First-principles data

1. low-density a-InGaZnO4 (ρ = 5.53 g/cm³), In atom (neighbours O at 2.09, 2.09, 2.12, 2.13 and 2.29 Å; nearest metal Zn at 3.00 Å), defect-free, quenched sample 1: HSE06 ΔSCF on r2SCAN geometries (remark: not checked against measurements; a learned potential made the glass) In 3d core-level binding energy shift relative to the In average in the defect-free film 0.19 eV